With r2SCAN+rVV10, we obtain for La2Sb4Sn (P-4m2) an atomic volume of 32 A^3/atom.

Calculations on Mg30CrVO32 (P4/mmm) with r2SCAN+U yield an atomic volume of 9 A^3/atom.

With r2SCAN+rVV10, we obtain for CdCs2P2Zn (Ibam) an atomic volume of 27 A^3/atom.

Calculations on Al2TaW (Pm) with DFT-r2SCAN yield an atomic volume of 16 A^3/atom.